We ran r2SCAN+U on O11 Ta2 W2 (C2) and found that its bulk modulus K is 187 GPa. When C3 Nb2 Ti1 (P-3m1) is calculated with r2SCAN, the bulk modulus K is 294 GPa. We ran r2SCAN+rVV10 on In1 Sn1 (P4/mmm) and found that its bulk modulus K is 51 GPa. We ran r2SCAN on NaCl-type InTe and found that its bulk modulus K is 46 GPa. In the lab, InTe (Fm-3m) shows a bulk modulus of 69.7 GPa (6-coordinate). We ran r2SCAN on B6 C6 Li1 Mg1 Na2 (R3) and found that its bulk modulus K is 141 GPa. We ran r2SCAN on W5Si9P (I4mm) and found that its bulk modulus K is 232 GPa. We ran r2SCAN on Cr3 Ga1 Mn2 Se8 (R-3m) and found that its bulk modulus K is 72 GPa. We ran r2SCAN on B12 C2 Zn1 (Imma) and found that its bulk modulus K is 240 GPa.